Computed values

DFT-r2SCAN gives β-Ga2O3 (C2/m) with Mn on 8.33% of the Ga sites (3.2×10²¹ cm⁻³) (periodic array of neutral dopants, site beside 6 O, at the undoped r2SCAN lattice, site symmetry m) (remark: not checked against measurements; another form is close in energy, and other methods may prefer it) a mean NN distance dNN of Mn of 2.020 Å, a smallest first-neighbour distance around manganese of 1.895 Å, a longest Mn nearest-neighbor bond length of 2.142 Å, a magnitude of the Mn off-centring from the lattice site of 0.01 Å, a total moment μ_tot per dopant of 4 μB and a mean bond distance between the atom to be replaced and its first neighbours in the perfect host crystal of 1.998 Å.